{"formula": "KNCO", "sg": "R3m, #160", "case": "silicon on the nitrogen site (SiN), 1/16 substitution", "xc": "PBEsol", "calculated widest gap near the Fermi level [eV]": 2.324, "calculated gap between filled and empty levels [eV]": 0.000}